Calculated properties

Formula; Space group; System; Theory; Remark; Defect formation energy E^f for a mid-gap Fermi level [eV]
ordered ZnTe0.5Se0.5; I-42d; Dy atom occupying a Zn lattice site, at the chemical potential limit most favorable to the defect; r²SCAN+rVV10 with HSE06 band edges; further charges may be stable; 1.63